H interstitial in amorphous In-Ge-O (In:Ge = 5:1), model 1 (155 atoms/cell), Fermi level at E_C, reservoir ½H2 by HSE (remark: a learned potential made the glass; not checked against measurements) => formation energy at the most stable site in charge state +1 -1.09 eV, formation energy of the charge -1 defect at its most stable site, with only hydrides counted in the -1 state 1.27 eV
H interstitial defect in a-In-Ga-Sn-Zn-O (In:Ga:Sn:Zn = 2:1:1:2 at.), model 4 (145 atoms/cell), Fermi level at E_C, reservoir ½H2 by HSE06 (relaxed in HSE06) (remark: a learned potential made the glass; not checked against measurements) => formation energy at the most stable site in charge state +1 -1.28 eV, formation energy of the charge -1 defect at its most stable site, with only hydrides counted in the -1 state 0.92 eV, formation energy of the charge -1 defect at its most stable site as an OH group with two electrons trapped alongside 0.28 eV